Within r²SCAN+rVV10//rev-vdW-DF2, the reaction MoO2I2(g) + Si2H6(g) → Mo(s) + 2 SiO(g) + 3 H2(g) + 2 I(g) (remark: this method missed its lab check, putting depositions too far uphill) is found to have an electronic contribution to the reaction energy of 5.98 eV, a reaction Gibbs energy at 200 °C with all gaseous species at partial pressures of 1 bar of 3.07 eV, a reaction Gibbs energy at 300 °C with all gaseous species at partial pressures of 1 bar of 2.50 eV and a reaction Gibbs energy at 400 °C with all gaseous species at partial pressures of 1 bar of 1.93 eV.
Sn-alloyed BaTiO3 perovskite with 2 Sn on the Ti sublattice per 8 formula units (SG Cm, 1 SQS, stress = 0, pseudocubic a ≤ b ≤ c) was studied in DFT (PBEsol) (remark: the same calculation in r2SCAN+rVV10 missed its lab check; the cell is polar, so this may be a frozen ferroelectric's response), where its soft-mode frequency along the a axis equals 214 1/cm, its soft phonon frequency for polarization along b equals 214 1/cm, its frequency of the c-polarised soft phonon equals 131 1/cm, its ratio of the soft-mode dielectric strength to the ionic permittivity along a equals 0.35, its soft-mode fraction of the ionic dielectric constant along b equals 0.35 and its fraction of the c-axis ionic permittivity due to the soft mode equals 0.10.
W substituting for Al (W_Al) in alpha-Al2O3 (most stable configuration of each charge state) was studied in HSE06 hybrid DFT (remark: the supercell may bias an open shell's anisotropy; not checked against measurements), where its formation energy sensitivity to equibiaxial tensile strain in the (001) plane for the defect with charge 0, ∂E_form/∂ε equals -261 meV/% and its ∂E_form/∂ε for [100] uniaxial loading with free lateral relaxation, tensile strain positive, charge 0 equals -91 meV/%.
a free-standing HfO2 slab (parent phase: polar orthorhombic Pca21, orientation: (111), cation layers: 5) (c as the polar axis, 1 O removed from each side per 45 Å² cell, 2 F added for every O removed) was studied in r²SCAN on r²SCAN+rVV10 geometries (remark: not checked against measurements; includes the effect of the field from its faces' net charge), where its surface excess energy per unit area, averaged over the top and bottom surfaces and referenced to the crystal and free HF and H2O at 0 K equals 0.628 J/m^2, its total energy referenced to the monoclinic (P21/c) bulk crystal and isolated HF and H2O at T = 0 K equals 237.6 meV per cation and its substitution energy per O replaced with 2 F, relative to the clean slab, with HF as reactant and H2O as by-product (negative if exothermic) equals -2.451 eV.
Within HSE06 hybrid DFT, Li on Zn's site next to W on In's site in InGaZnO4 (P2/m) (with its cations ordered, in its lowest form at each charge) (remark: the supercell may bias an open shell's anisotropy; its two charges lie on unlike sites or axes; it may have changed its form; not checked against measurements) is found to have a thermodynamic transition level ε(+2/+1) relative to the valence band maximum under +2% biaxial strain in the (001) plane of 2.324 eV.
Si dopant on the Hf site at the 180° (010) domain wall in orthorhombic Pca2_1 HfO2 (with the tetragonal pattern kept and the polar layers in register, at -1% biaxial strain across the polar axis, charge 0, defect at (0, 0, 0) of the non-polar parent's cell, one defect per 53 Å² of wall, wall moving with oxygen staying in its cation tetrahedron) was studied in r²SCAN on r²SCAN+rVV10 geometries (remark: not checked against measurements), where its energy barrier for moving the defect-free domain wall over the same wall area equals 0.235 eV.
The band of the bend of GeH bonded to Ge and two Si (2 modes per cell) at the reacting site before the step Si-H* + Hf(NMe2)4 → Si-Hf(NMe2)3* + HNMe2 on (2×1)-reconstructed Si0.5Ge0.5(100) surface with each dimer atom capped by a single H (cell area 1.2 nm²) was studied in rev-vdW-DF2 (remark: one random arrangement of the alloy), where its harmonic vibrational frequency (intensity-weighted average) equals 534 1/cm.
Within r2SCAN meta-GGA, a carbon dangling bond (three silicon neighbors) with added hydrogen near the interface between SiO2 and the polar faces of 4H-SiC (model 3) (C-face (000-1) 4H-SiC under study at interface 2 with SiO2, defect depth 0.9 Å in the 4H-SiC) (remark: one site in one model; a lower structure may be missing; the same calculation in HSE06 missed its lab check) is found to have a passivation energy E_pass vs. H2 molecules at EF = Ev + Eg/2 of 4H-SiC (exothermic if negative) of -2.11 eV.
the gas-phase dissociation SnH(NMe2) → Sn(NMe2) + H was studied in r²SCAN-D4//ωB97X-D3(BJ) (remark: not checked against measurements), where its BDE(0 K) equals 2.65 eV.
Within HSE06 on r²SCAN geometries, an O atom (bonded to 3 In at 2.08 to 2.20 Å) in amorphous In2O3 (defect-free quenched configuration #3) (remark: such values missed their lab check; a learned potential made the glass) is found to have a ¹⁷O quadrupole coupling C_Q (eQV_zz/h) of 5.95 MHz.
Within r2SCAN meta-GGA, an O atom (bonded to 2 In and 2 Zn; 2.84 Å from the defect) at an O vacancy (charge +2; the missing O was bonded to 3 In and 1 Zn; nearest metals Zn at 2.1 Å, In at 2.2 Å, In at 2.5 Å, In at 2.7 Å and Zn at 3.4 Å) in indium zinc oxide (amorphous, 1 In per 1 Zn) (remark: such values missed their lab check; a learned potential made the glass; the sign means little, as η is near 1) is found to have a ¹⁷O quadrupole coupling C_Q (eQV_zz/h) of -1.60 MHz and a quadrupolar asymmetry of 0.97.
Within ωB97M-V/SMD//B3LYP-D4, HF attack on Si(OH)F2-H with Si–H cleavage in water (with 3 extra explicit water molecules and 1 M etchant, via an associative route) (remark: this method missed its lab check) is found to have a G(reactant complex) − G(separated reactants) at 25 °C of 21.2 kJ mol⁻¹, an activation free energy ΔG‡ from the isolated reactants to TS1 at 25 °C (H transfer with formation of the Si-F bond) of 29.5 kJ mol⁻¹, a G(adduct intermediate) − G(separated reactants) at 25 °C of 13.6 kJ mol⁻¹, a relative Gibbs free energy of transition state 2 at 25 °C (Si–H bond cleavage plus 2 H transfers, separated reactants = 0) of 63.7 kJ mol⁻¹ and a ΔG of the product complex vs. separated reactants (25 °C) of -66.4 kJ mol⁻¹.